Calculated properties

According to HSE06 on r²SCAN geometries, an In atom (bonded to 5 O; 3.65 Å from the defect) at an O vacancy holding two H (charge 0; as two H on metals; the missing O was bonded to 1 In and 2 Ga; nearest metals Ga at 2.0 Å, Ga at 2.2 Å, In at 2.3 Å, Ga at 2.8 Å and Ga at 3.5 Å) in amorphous ternary oxide containing indium and gallium in a mole ratio of 1 to 2 (remark: such values missed their lab check, which had only other elements; a learned potential made the glass) has a ¹¹⁵In NQCC (C_Q) of 338 MHz.
According to HSE06 on r²SCAN+rVV10 geometries, layered hexagonal (held flat) GaN with Li on 12.5% of the cation sites and Zr on 25% of the cation sites (stress-free, one quasi-random Ga30Zr12Li6N48 cell) (remark: not checked against measurements) has a ΔE relative to wurtzite of 146.3 meV per formula unit.
According to DD-PBE0 on HSE06 geometries, Y on Zr's site next to interstitial H in monoclinic ZrO2 (P21/c) (charge -1, spin 1/2, about C1 symmetry, nucleus: H with 1 O at 0.98 Å and 1 Zr at 2.35 Å, part of the defect, 2.35 Å from the atom with the most spin) (remark: this charge is never the stable one) has an isotropic ¹H HFCC a_iso of 7.59 MHz, an axial component b of the ¹H hyperfine tensor (with A∥ = a + 2b) of 2.37 MHz and an atomic spin population (Voronoi partitioning) of 0.011 electrons.
According to r2SCAN meta-GGA, a complex of hydrogen with silicon-site boron close to where HfO2 meets (001)-oriented Si (depth 8.6 Å in the Si, upper (001) face against HfO2, interface 1) (remark: one site in one model; not checked against measurements) has an E(products) − E(reactants) for passivation by atom exchange with molecular H2, with εF at silicon midgap of 0.51 eV.
At the RPBE on r²SCAN geometries level, Ni impurity in ScAl (Pm-3m) (chemical-potential range limited by precipitation of the pure elements or by vacancies forming spontaneously, without other compounds as competing phases) (remark: the same calculation in r2SCAN missed its lab check; this route is in doubt) shows an activation energy for Al-vacancy-mediated diffusion at equilibrium under Sc-rich conditions, referenced to the most stable site of 2.33 eV and an equilibrium activation energy for diffusion by the Al vacancy mechanism, relative to its most stable site (Al-rich limit) of 3.98 eV.
According to HSE06 on r²SCAN+rVV10 geometries, Y-substituted polar orthorhombic ZrO2 with Y on 12.5% of cation sites and 3.12% of the O sites vacant to compensate it ((001) thin film under +2% biaxial strain, one quasirandom Zr28Y4O62 supercell) (remark: not checked against measurements; a more distorted form of the stress-free polar phase is lower) has a theoretical Eg (counting any defect levels) of 4.9 eV.
According to RPBE//r²SCAN+rVV10, the reaction OH(surface) + 1/2 F2(g) → F(surface) + 1/2 O2(g) + 1/2 H2(g) on Ge(100)-(2×1):H,OH (one OH and one H per dimer, every OH on the same side of the row) after substituting F for 0.8 OH per nm² (A = 1.28 nm² per surface cell) (remark: r2SCAN+rVV10 missed its lab check on metals) has an average ΔE of reaction over the coverage range from zero to the present coverage of -0.67 eV.
At the r²SCAN+rVV10 level, a surface Ru atom (bonded to H and 9 Ru, and to Ru of the adsorbate; level with the adsorbate-free surface's top heavy atom) beside reacted Ru(EtCp)2 (rearranged) on bare (0001)-oriented ruthenium surface (θ = 0.99 nm⁻²) (remark: other products may be lower) shows a r(Ru-H) of 1.82 angstrom, a minimum Ru–Ru bond length of 2.58 angstrom, a length of the longest ruthenium–ruthenium bond of 2.74 angstrom and a bond length from surface Ru to adsorbate Ru of 2.86 angstrom.
According to RPBE//rev-vdW-DF2, CH2CCH2(ads) on HfN(100) with Hf/N termination (remark: the same calculation in rev-vdW-DF2 missed its lab check) has a ΔE_ads (negative for stable adsorption) of -1.26 eV and a formation energy w.r.t. CH4(g) + H2(g) of 3.59 eV.
At the ωB97M-V/SMD//B3LYP-D4 level, aqueous Si-O scission with HF2⁻ as the etching species (Si(OSiH3)(OH)2-OSiH3 cluster for SiO2) (1 extra explicit H2O, 1 M etchant, associative mechanism) (remark: this method missed its lab check; with so few waters the barrier may be far off) shows a gas-phase electronic contribution to ΔG‡ at 25 °C of -120.2 kJ mol⁻¹, an implicit solvation contribution to the free energy barrier at 25 °C of 92.4 kJ mol⁻¹, a zero-point energy contribution to the Gibbs free energy of activation at 25 °C of 12.2 kJ mol⁻¹, a thermal enthalpy term in the activation free energy at 25 °C of -1.2 kJ mol⁻¹ and an entropic contribution (−TΔS‡) to the Gibbs free energy of activation at 25 °C of 55.0 kJ mol⁻¹.
At the binary-encounter-Bethe (BEB) theory on G0W0 levels//ωB97X-D3(BJ) level, gaseous AlH2(AsH3) (name: (arsine)dihydridoaluminium) (remark: not checked against measurements) shows an electron impact energy at maximum σ_ion of 52 eV.
At the r2SCAN meta-GGA level, the sulfur–vacancy pair (SC–VC) in diamond (carbon) (spin state with total moment 1 μB for defect charge -1 and 0 μB for defect charge -2) (remark: such energies were too low in their lab check) shows an Eem for electron capture at q = -1 (vertical, if radiative) of 0.19 eV, a vertical electron photoionization energy of the defect in charge state -2 of 0.52 eV, a vertical emission energy for radiative capture of a hole by the defect in charge state -2 of 3.83 eV and a vertical absorption energy for exciting a valence band electron to the defect at charge -1 of 4.16 eV.
According to DD-PBE0 on HSE06 geometries, an oxygen–yttrium divacancy (VO–VY) in cubic yttria (Ia-3) (charge 0, spin 1/2, on the Y site with 6 O at a mean 2.28 Å, about C1 symmetry, nucleus: O with 3 Y at 2.28 to 2.39 Å, with the most spin) (remark: this charge is never the stable one) has an isotropic part of the ¹⁷O hyperfine tensor of -43.7 MHz, a ¹⁷O dipolar hyperfine coupling T (A∥ = a_iso + 2T) of -129 MHz, a nuclear quadrupole coupling constant of ¹⁷O of -15.6 MHz and an atomic spin population (Voronoi partitioning) of 0.899 electrons.
At the r²SCAN+rVV10 level, a surface Si atom (bonded to 4 Si, and to Cu of the adsorbate; 1.1 Å below the adsorbate-free surface's top heavy atom) beside the adsorbed product of the step Si-H* + Cu(dmap)2 → Si-Cu(dmap)* + Hdmap (dmap = 1-dimethylamino-2-propoxo) on hydrogen-passivated Si(100)-2×1 surface with a single H on every dimer atom (θ = 0.85 nm⁻²) (remark: the product may have lower forms) shows a minimum Si–Si bond length of 2.37 angstrom, a length of the longest silicon–silicon bond of 2.43 angstrom and a surface–adsorbate Si–Cu bond length of 2.41 angstrom.
At the DFT (PBEsol) level, an adsorbed Cu monomer at a type-B step (triangular microfacet) on Os(0001) shows an adatom energy at the step bottom relative to the terrace of -0.546 eV.
According to r²SCAN+rVV10 on rev-vdW-DF2 geometries, an ordered monolayer of the carboxylic acid C19H38O2 (R-COOH → RCOO* + ½ H2, R = octadecyl) on unmodified TiN (100) surface (4.48 molecules/nm², 2 per cell) (remark: not checked against measurements) has a monolayer formation energy per molecule from the uncoated substrate and the vapor (negative values favorable) of -4.02 eV and a bare-surface work function Φ0 of 2.78 eV.
According to detailed balance with unit sticking on r²SCAN+rVV10//rev-vdW-DF2, Al(C2H5)2Cp adsorbed on Al-terminated NiAl(100) (remark: the same calculation in rev-vdW-DF2 missed its lab check on binding energies; an adsorbate's ring lies on the surface, and has nearly left its metal) has a log10(kd/s⁻¹) for desorption at 200 °C of -12.5, a log10(kd/s⁻¹) for desorption at 300 °C of -6.8 and a log10(kd/s⁻¹) for desorption at 400 °C of -2.8.
At the r²SCAN+rVV10 level, an m-HfO2 (001) slab in vacuum (P21/c, 6 cation layers) (bare 2×1 supercell of 53 Å² with 1 Ce substituting for Hf, dopants in the surface cation layer) (remark: not checked against measurements) shows an effective coordination number averaged over Ce sites of 4.3, a mean Ce bond distance of 2.180 angstrom, a ⟨q_Bader⟩ of Ce of 2.36 e and a mean bond-vector change far from the dopant atoms of 0.01 angstrom.
At the LAK on r²SCAN geometries level, an O atom (bonded to 3 In; to 3 In and 1 Zn without the defect; 3.84 Å from the defect) at interstitial H (charge -1; as a hydroxyl; nearest metals In at 2.4 Å, In at 2.7 Å, In at 2.7 Å, In at 2.8 Å and Zn at 2.8 Å) in amorphous ternary oxide containing indium and zinc in a mole ratio of 2 to 1 (remark: such values missed their lab check; a learned potential made the glass; the structure isn't a minimum in HSE06; it may ionize in a larger cell; metals trap two of the electrons, and in HSE06 such forms are almost never as stable as charge +1) shows a ¹⁷O QCC (C_Q) of -4.15 MHz.
At the r²SCAN molecular dynamics level, the recoil ejection of OH from the surface of rearranged form of amorphous HfO2 with F, then modified (added HF: 0.8 per nm²) (COM kick to OH along the outward normal, E_recoil = 11.13 eV, 2 O-Hf bonds to slab, group's O at depth 2.52 Å from topmost atom, A_cell = 1.19 nm², T = 0 K, one run) (remark: a learned potential made the glass) shows an out-of-plane translational kinetic energy of the OH group at time 50.85 fs of 1.45 eV and an out-of-plane translational kinetic energy of the OH group at time 64.22 fs of 1.24 eV.
According to r2SCAN meta-GGA, Co_i in amorphous Sc2O3 (q = +2, average of the lowest-energy sites of the cells) (remark: a learned potential made the glass) has a Co Bader charge of 1.25 e and a net magnetic moment (spin) of 3 μ_B.
According to r²SCAN+rVV10, the reaction La-O + NH3 → La-NH2 + H-O of one molecule with one La-O bond in a-La2O3 (one typical reaction site, bond length 2.36 Å, first shell of the attacked La: 6 O, of the leaving O: 4 La at 100°, 120° and 133° to the bond) (remark: a learned potential made the glass; other bonds change too; the attacked bond doesn't fully break; a higher saddle may lie on the way) has a zero-point correction to ETS, with the free gas and the empty glass as reference of -0.02 eV.
According to r2SCAN meta-GGA, Sc on Ge's site in rutile GeO2 (P42/mnm) (in its lowest form at each charge) (remark: not checked against measurements) has a lowest of the three principal elastic dipole components, charge -1, Fermi level pinned to the VBM (positive = lattice dilation) of 8.1 eV, a median eigenvalue of Pij for q = -1 and EF = Ev (positive = lattice expansion) of 17.5 eV and a highest principal component of the elastic dipole tensor, P_max (charge state -1, Fermi level at the valence band maximum, positive for expansion of the host) of 18.0 eV.
At the r²SCAN+rVV10 level, a single Al adatom on monolayer WSe2 under 3% of biaxial tension (remark: this method missed its lab check on barriers; may depend on the cell and k-mesh) shows a lowest hopping diffusion barrier of 0.332 eV.